DFT results

DFT (r2SCAN) predicts that NiAl in No. 221 (under a constant hydrostatic tension of 2 GPa, in tension along [111], other stresses relaxed, stress and strain counted from the hydrostatic state) (remark: past the first instability in r2SCAN) has a distance between the Ni-Al neighbours that the load stretches most (at 12.5% tensile strain) of 2.798 Å, a distance between the Ni-Al neighbours that the load stretches most (at 15% tensile strain) of 2.860 Å, a distance between the Ni-Al neighbours that the load stretches most (at 17.5% tensile strain) of 2.922 Å, a distance between the Ni-Al neighbours that the load stretches most (at 20% tensile strain) of 2.984 Å, a distance between the Ni-Al neighbours that the load stretches most (at 22.5% tensile strain) of 3.046 Å and a distance between the Ni-Al neighbours that the load stretches most (at 25% tensile strain) of 3.108 Å.